First-principles data

r²SCAN+rVV10 run on TeOF₂ (space group Pnna) finished: number of electrons in occupied 5s states per Te atom = 1.5, tellurium 5s band centre (filled states only, valence band top at zero) = -7.95 eV, number of electrons in occupied 5p states per Te atom = 1.6, tellurium 5p band centre (filled states only, valence band top at zero) = -4.78 eV, number of electrons in occupied 2p states per O atom = 5.0, oxygen 2p band centre (filled states only, valence band top at zero) = -3.16 eV
r2SCAN run on Be₂Si₂As₃P (space group C2) finished: phosphorus 3p band centre (filled states only, valence band top at zero) = -3.57 eV
r2SCAN run on HfTiIr2Sb2 (space group Pm) finished: r2SCAN band gap without spin-orbit coupling = 1.19 eV
r²SCAN+rVV10 run on Cs₂ThBr₆ (space group P3̄m1) finished: m_e* along c = 36 mₑ
r²SCAN+U run on Na₂USnCl₈ (space group P2/m) finished: absolute value of the spin moment μ_S at the U site (SOC included) = 1.75 μ_B, total spin mag. moment incl. SO coupling = 1.89 μB per formula unit
r2SCAN run on EuCo₂Ga₃ (space group Cmcm) finished: C11 = 139 GPa, C12 = 61.3 GPa, C13 = 51.2 GPa, C22 = 152 GPa, C23 = 65.8 GPa, C33 = 201 GPa
r2SCAN run on Gd₂Co₃Ga₉ (space group Cmcm) finished: net spin moment = 0.00 μB per atom
r²SCAN+rVV10 shifted to the HSE06 gap run on AgInCl₅ (space group C2/c) finished: refractive index n at 589 nm for polarisation normal to (100) = 2.08, index of refraction for b-polarized light (589 nm) = 2.38, refractive index n_c at 589 nm = 2.87
r2SCAN run on Cu₃Au₂Ge (space group Cmmm) finished: Im ε_inter at ħω = 0.5 eV = 134, Im ε_inter at ħω = 0.75 eV = 84, Im ε_inter at ħω = 1 eV = 45, Im ε_inter at ħω = 1.25 eV = 22, Im ε_inter at ħω = 1.5 eV = 16, Im ε_inter at ħω = 2 eV = 14
r2SCAN run on Sc₃HfZn₈ (space group P3m1) finished: number of electrons in occupied 3d states per Sc atom = 2.2, mean energy of the filled scandium 3d states measured from the Fermi level = -1.48 eV, number of electrons in occupied 5d states per Hf atom = 3.7, mean energy of the filled hafnium 5d states measured from the Fermi level = -1.67 eV, number of electrons in occupied 3d states per Zn atom = 9.9, mean energy of the filled zinc 3d states measured from the Fermi level = -7.43 eV
r²SCAN+rVV10 run on SrYbI4 (space group P2/m) finished: b-axis hole mass m_h,b = 40 mₑ
r2SCAN run on Li₂SmSbSe₄ (space group P2/m) finished: conduction-band effective mass along b = 0.19 mₑ, effective electron mass at 7° to the c direction = 0.44 mₑ, m_e* at 7° from the (100) plane normal = 0.82 mₑ
r2SCAN run on La₃IrPt₂Sn₃ (space group P6̄2m), Ir-193 Moessbauer spectrometry finished: Ir isomer shift δ (vs. Ir metal) = -0.10 mm/s
r2SCAN run on HfRhIrGa (space group I4̄m2) finished: V_zz at the Ga nucleus = 0.70 ×10²¹ V/m², Ga-site field-gradient asymmetry parameter = 0.00, unsigned quadrupole coupling constant (QCC) of Ga = 2.91 MHz, max. NQR freq. (Ga) = 1.45 MHz
r2SCAN run on Mg₂AgBi (space group P4/mmm) finished: DOS at the Fermi level (SOC included) = 0.37 per eV per atom
r2SCAN run on Hf4Au2CN (space group P-3m1) finished: unscreened Drude plasma frequency ħω_p = 3.39 eV, lowest bare plasma energy over all polarisations = 1.99 eV, lowest plasmon energy = 14.54 eV, localized surface plasmon resonance quality factor −ε_1/ε_2 at 633 nm = 0.08, solar energy absorption of an opaque layer = 44 %, T_lum (film thickness 10 nm) = 35 %